Calculated properties

## a shorted capacitor of polar (Pca21) Hf0.5Zr0.5O2 (001) on Ti-ended TiN(111) and under Au(111), 8 cation planes thick, ordered alloy, rock-salt TiN and fcc Au strained to fit the film, abrupt single-domain model, polarization counted from cubic fluorite, polarized toward the top interface, at the interface that the polarization points away from
r2SCAN+rVV10 results
remark: not checked against measurements; an electrode reconstructed
areal density of contacts from the film's O to the electrode's Ti: 22.7 per nm²
shortest length of contacts from the film's O to the electrode's Ti: 2.06 Å
mean length of contacts from the film's O to the electrode's Ti: 2.14 Å
areal density of contacts from the film's Zr to the electrode's Ti: 12.6 per nm²
shortest length of contacts from the film's Zr to the electrode's Ti: 2.98 Å
mean length of contacts from the film's Zr to the electrode's Ti: 3.46 Å

## MFM capacitor at V = 0 (film: Pca21 Hf0.5Zr0.5O2 (001), both electrodes: TiN (111) with N termination), 6 cation planes thick, ordered alloy, rock-salt TiN strained to fit the film, abrupt single-domain model, polarization counted from cubic fluorite, at the interface that the polarization points toward
r2SCAN+rVV10 results
remark: not checked against measurements; an electrode reconstructed; the film reconstructed here
areal density of contacts from the film's O to the electrode's Ti: 1.3 per nm²
shortest length of contacts from the film's O to the electrode's Ti: 2.02 Å
mean length of contacts from the film's O to the electrode's Ti: 2.02 Å
areal density of contacts from the film's Hf to the electrode's N: 6.3 per nm²
shortest length of contacts from the film's Hf to the electrode's N: 2.24 Å
mean length of contacts from the film's Hf to the electrode's N: 2.53 Å